With r2SCAN+rVV10, we obtain for fcc Cu(110) with an orthorhombic V2C(110) overlayer, lattice match 2 an ideal work of separation of 4.46 J/m², a shortest film–substrate distance of 2.40 Å and a ΔΦ (V2C relative to Cu) of -0.749 eV.
Calculations on Fm-3m Al(100) on P4/nmm Ba2OTe(001) with r2SCAN+rVV10 with HSE06 band edges (remark: this method failed a lab check: a barrier's change between two metals on one substrate) yield an n-type Schottky barrier of 0.981 eV and a p-type Schottky barrier of 1.43 eV.